First-principles data

Within r2SCAN meta-GGA, Ag2ZrTeO6 (R3) is found to have a formation energy per atom of -1.55 eV per atom.

intermetallic Cu2Zn3 (R-3m) was studied in PET-MAD-S 1.6 (machine-learned potential) (remark: without LO-TO splitting), where its highest Γ-point phonon frequency equals 200 cm⁻¹.

When unstrained MgWO4 (wolframite, P2/c) is measured, the band gap is 4.06 eV (direct, optical absorption). Within HSE06 hybrid DFT, huanzalaite (MgWO4) (-0.8% biaxial strain parallel to (001)) is found to have a calculated E_g of 4.87 eV.

Within DFT (PBEsol), TiWSSe3 (P3m1) is found to have a density of states N(E) averaged over approximately E_F ± 0.2 eV of 0.336 states/eV per atom.

La2SbSe (R-3m) was studied in PET-OMAD-S (machine-learned potential), where its V/N equals 30.6 Å³/atom.

ZrAl3-type Pd3In (+2% biaxial strain parallel to (100)) was studied in OFR2 (remark: doubtful: the average over energy may be far from the value at the Fermi level itself, and can even change the other way), where its density of states N(E) averaged over approximately E_F ± 0.2 eV equals 0.454 states/eV per atom.

the calcium lead hafnium oxide CaPbHf2O6 (Imm2) was studied in r2SCAN meta-GGA, where its V/N equals 13.4 Å³/atom.

Pd (Fm-3m) (+0.75% biaxial strain in the (111) plane) was studied in HISS, where its density of states N(E) averaged over approximately E_F ± 0.2 eV equals 1.377 states/eV per atom and its average electron speed at the Fermi level equals 3.930 10⁵ m/s.

Within r2SCAN meta-GGA, Pb3CdSe2Te2 (R-3m) is found to have a formation energy per atom of -0.56 eV per atom.

BiSb3O8 (C2) was studied in r2SCAN+D3(BJ)-ATM, where its calculated E_g equals 3.08 eV.

the cesium scandium cadmium chloride CsScCdCl6 (P312) was studied in DFT-LDA, where its lowest optical phonon frequency at Γ (imaginary shown as negative) equals 33.25 cm⁻¹.

Within DFT (PBEsol), the lanthanum yttrium scandium sulfide La3YSc4S12 (Pm) (remark: without LO-TO splitting) is found to have a highest Γ-point phonon frequency of 358 cm⁻¹.